DFT results

1. KNa2YCl6 (space group R3), neutral vacancy on the Cl sublattice (VCl) (site 1 of 2), 30-atom host supercell: r2SCAN M_tot per cell 1 μB, largest local spin magnetic moment μ_spin 0.149 μB